Calculated properties

formula  space group  case  functional  remark  effective mass of electrons [m₀]
Bi2Ga2Te3S3  Pm  -  r2SCAN+D3(BJ)  doubtful: the gap is so narrow that the bands may be inverted  0.19
InBr$_3$  -  2D slab  DFT (LDA)  doubtful  1.47